First-principles data

* Pt (Fm-3m), kink in the A step (close-packed, with a square microfacet) on the (111) surface, unreconstructed, from the vicinal (15 13 23) surface with kinks 12.5 Å apart and terraces 9.1 Å wide, mean over the Pt atoms with 7 neighbours within 3.32 Å: DFT-PBEsol outward displacement from the bulk site (normal to the vicinal surface) -0.20 Å, mean change in its bond lengths from the bulk -2.6 %, centre of its occupied d states (relative to the Fermi level) -2.63 eV
* cubic Ir (Fm3̄m), in shear on (111) along [1-10], other stresses relaxed: DFT-r2SCAN strain energy (at 1.4% shear strain) 1.9 meV/atom, strain energy (at 3.5% shear strain) 11.6 meV/atom, strain energy (at 7% shear strain) 45.7 meV/atom, strain energy (at 10.5% shear strain) 98.9 meV/atom
* gaseous CrO2(NEt2)2: PBE0-D3(BJ) dipole moment 4.10 D, HOMO energy -6.19 eV, calculated HOMO-LUMO gap 3.83 eV, zero-point energy 750.9 kJ/mol, standard entropy at 298 K 553 J/(mol K), harmonic wavenumber of the strongest infrared band 1045 cm-1
* gaseous (CH2SiCl2)2⁺, doublet, cation of: 1,1,3,3-tetrachloro-1,3-disilacyclobutane: ωB97X-D3(BJ) Hirshfeld charge on each Cl atom 0.03 e, Hirshfeld charge on each Si atom 0.43 e, least positive Hirshfeld charge on one CH2 group -0.07 e, most positive Hirshfeld charge on one CH2 group 0.09 e, Hirshfeld spin population on each Cl atom 0.06, Hirshfeld spin population on each Si atom 0.09
* polar orthorhombic Hf₀.₅Zr₀.₅O₂ (space group 29) with a cation-site Te fraction of 6.25%, stress-free, one quasi-random Hf15Zr15Te2O64 cell: DFT (LDA) (remark: not checked against measurements) Hill bulk modulus 224 GPa, Hill shear modulus 110 GPa
* the reaction SiH2* → SiH* + H* on Si-terminated CoSi2(111): harmonic transition-state theory on RPBE//rev-vdW-DF2 log10 of the forward rate constant in s⁻¹ (200 °C) 3.6, log10 of the forward rate constant in s⁻¹ (300 °C) 5.2, log10 of the forward rate constant in s⁻¹ (400 °C) 6.3, log10 of the backward rate constant in s⁻¹ (300 °C, per site at unit coverages) 1.9
* gaseous RhF3, name: rhodium trifluoride: ωB97X-D3(BJ) harmonic wavenumber (mode 1 of 6 in ascending order) 91 cm-1, harmonic wavenumber (mode 2 of 6 in ascending order) 178 cm-1, harmonic wavenumber (mode 3 of 6 in ascending order) 203 cm-1, harmonic wavenumber (mode 4 of 6 in ascending order) 617 cm-1, harmonic wavenumber (mode 5 of 6 in ascending order) 685 cm-1, harmonic wavenumber (mode 6 of 6 in ascending order) 704 cm-1
* unsupported (010) nanosheet comprising 6 cationic layers of orthorhombic Pca21-Hf₀.₅Zr₀.₅O₂, polar axis c, Hf and Zr in alternate planes, with 4 H2O taken up on each face per 27 Å² cell: r2SCAN+rVV10 (remark: not checked against measurements) polar displacement in the film's middle as a share of the bulk's (along the bulk's direction) 103 %, polar displacement of the cations relative to the anions in the film's middle (in-plane magnitude) 0.297 Å, polar displacement of the cations relative to the anions in the film's middle (out-of-plane magnitude) 0.000 Å
* single Au adatom on clean tetragonal W₂N(001) (β-Mo₂N structure): transition-state theory on rev-vdW-DF2 (remark: the same calculation in r2SCAN+rVV10 missed its lab check on barriers; the surface is metastable, as it has a lower form) rate per path of hopping in the easiest direction (25 °C) 0.021 s⁻¹, rate per path of hopping in the easiest direction (100 °C) 14 s⁻¹, rate per path of hopping in the easiest direction (250 °C) 24000 s⁻¹, rate per path of hopping in the easiest direction (400 °C) 1.5e+06 s⁻¹
* water-solvated [Sn(H₂O)₆]⁴⁺ cation, octahedral, singlet: ωB97M-V/SMD//B3LYP-D4 with 12 explicit outer waters mean total intrinsic atomic orbital charge on the outer waters 1.39 e
* monoclinic ZrO₂, interstitial zirconium, charge +4: DFT-r2SCAN (remark: such values missed their lab check) initial-state O 1s binding-energy shift from the perfect crystal (one atom 2.0 Å from the defect's centre, the lower in value of 2 sorts there) 1.36 eV, initial-state O 1s binding-energy shift from the perfect crystal (one atom 2.0 Å from the defect's centre, the higher in value of 2 sorts there) 1.66 eV, initial-state O 1s binding-energy shift from the perfect crystal (one atom 2.1 Å from the defect's centre, the lower in value of 2 sorts there) 0.96 eV, initial-state O 1s binding-energy shift from the perfect crystal (one atom 2.1 Å from the defect's centre, the higher in value of 2 sorts there) 1.10 eV, initial-state O 1s binding-energy shift from the perfect crystal (one atom 2.2 Å from the defect's centre) 1.12 eV, initial-state O 1s binding-energy shift from the perfect crystal (one atom 2.4 Å from the defect's centre) 0.93 eV
* the reaction Ti(NH2)F* → Ti(NH2)* + F* on N/Ti-terminated TiN(100): optB88-vdW//rev-vdW-DF2 (remark: the same calculation in rev-vdW-DF2 missed its lab check) activation barrier from the adsorbed reactant 1.92 eV
* a-InGaO (In:Ga = 1:1), O atom (bonded to 1 In and 3 Ga; 3.30 Å from the defect) at an O vacancy (charge 0; the missing O was bonded to 3 In and 1 Ga; nearest metals Ga at 1.8 Å, In at 1.8 Å, In at 2.2 Å, In at 2.5 Å and Ga at 3.3 Å): LAK on r2SCAN geometries (remark: such values missed their lab check; a learned potential made the glass) quadrupole coupling C_Q of ¹⁷O -3.13 MHz
* reaction 49/3 CuAl2(s) + Cu(hfac)(vtms)(g) → 2/3 Al2O3(s) + 3 Al4C3(s) + 2 AlF3(s) + 52/3 CuAl(s) + SiC(s) + 13/2 H2(g), hfac: hexafluoroacetylacetonate, vtms: vinyltrimethylsilane, SiC5H12: rev-vdW-DF2 (remark: this method missed its lab check, putting depositions too far uphill) electronic reaction energy -26.06 eV, reaction free energy with each gas at 1 bar (200 °C) -28.66 eV, reaction free energy with each gas at 1 bar (300 °C) -28.89 eV, reaction free energy with each gas at 1 bar (400 °C) -29.12 eV
* bare Cu2O(111), ligand transfer O* + SOCl2 → O-SOCl* + Cl*, which hands Cl to a top Cu atom (originally bonded to 1 O), 1.24 nm² cell: r2SCAN+rVV10 (remark: not checked against measurements) adsorption energy before reaction (negative if bound) -1.11 eV, reaction energy (from the separated reactants to the product) -2.94 eV
* hydrogenated amorphous silicon (a-Si:H) containing 10% hydrogen (H₁₂Si₁₀₈ supercell), reaction Si-H + H2 → Si-H + H2 of one molecule with one Si-H bond, at one 1.49 Å bond picked as typical, with the attacked Si bonded to 1 H and 3 Si, and the leaving H to 1 Si: r2SCAN+rVV10 (remark: barely checked against measurements; a learned potential made the glass; other bonds change too; probably about 0.2 eV too low, to judge by coupled cluster on molecules) activation barrier (from the molecule's lowest state beside the bond) 2.28 eV
* alpha-TeO₂, sulfur-on-oxygen substitution: DFT-HSE06 (remark: a further charge may be stable) highest stable charge 4 e, lowest stable charge -2 e
* tetragonal Na₂PdH₂ (I4/mmm), r2SCAN structure: r2SCAN + Boltzmann transport with a constant relaxation time (remark: this method missed its lab check on Hall coefficients for a constant mean free path; so anisotropic that a polycrystal's value can lie far from the mean) ordinary weak-field Hall coefficient at 295 K (negative if electron-like) (field along a) -99.6 ×10⁻¹⁰ m³/C, ordinary weak-field Hall coefficient at 295 K (negative if electron-like) (field along c) -12.8 ×10⁻¹⁰ m³/C, ordinary weak-field Hall coefficient at 295 K (negative if electron-like) (averaged over directions) -70.7 ×10⁻¹⁰ m³/C
* ZnInGaO4 (R3m), Pt on Zn's site: DFT-r2SCAN (remark: the spin is unsure) unpaired electrons (charge +3) 1, unpaired electrons (charge +2) 2, unpaired electrons (charge +1) 1, unpaired electrons (charge 0) 0.0, local moment on the Pt atom (charge +3, in its PAW sphere) 0.43 μB, local moment on the Pt atom (charge +2, in its PAW sphere) 0.99 μB
* antipolar HfO₂ (orthorhombic, Pbca, No. 61) with cation-site occupancies of 12.5% La and 6.25% Ti and a compensating O-site vacancy fraction of 3.12%, stress-free, one quasi-random Hf26La4Ti2O62 cell: DFT-r2SCAN (remark: not checked against measurements; the polar phase is strongly distorted) energy relative to the polar Pca21 phase -6.6 meV per formula unit
* gas-phase dissociative electron attachment e⁻ + Mo(PhEt) → Mo⁻ + PhEt, PhEt: ethylbenzene: r2SCAN-D4//ωB97X-D3(BJ) (remark: not checked against measurements) thermochemical threshold energy at 0 K 0.41 eV
* amorphous InGaZnO_x (In/Ga/Zn molar ratio 3/1/2), O atom (bonded to 2 In and 1 Ga at 1.90 to 2.20 Å), defect-free, quenched sample 6: r2SCAN with semicore states (remark: such values missed their lab check; a learned potential made the glass) quadrupole coupling C_Q of ¹⁷O -4.21 MHz
* Al(CH₃)₂F(a) → Al(CH₃)F(a) + CH₃(a) on the molybdenum (321) surface: RPBE//rev-vdW-DF2 (remark: this method puts whole depositions too far uphill) reaction energy (each species adsorbed separately) -0.78 eV
* methylated amorphous SiO2 (a model of SiOCH), with 2.8 Si-CH3 and 1.4 OH per nm², reaction OH* + MeSH → SMe* + H2O (MeSH = methanethiol), 1.45 nm² cell, gas at 10 Pa: transition-state theory on optB88-vdW//r2SCAN+rVV10 (remark: r2SCAN+rVV10 missed its lab check on sticking probabilities; one patch of a glass that a learned potential made; the slab may have a lower form; with estimated vibrations) log10 of the net rate per site in s⁻¹, ignoring competing reactions (150 °C) -12.4, log10 of the net rate per site in s⁻¹, ignoring competing reactions (250 °C) -10.0, log10 of the net rate per site in s⁻¹, ignoring competing reactions (350 °C) -8.4, log10 of the net rate per site in s⁻¹, ignoring competing reactions (450 °C) -7.2